Simulation summary

formula	symmetry	theory	density of states within about 0.2 eV of the Fermi level [states/eV per atom]	spin polarisation near the Fermi level [%]	largest spin moment on one atom [μB]
Pb2TiMnO6	P4/mmm	revPBE	0.145	93.17	2.731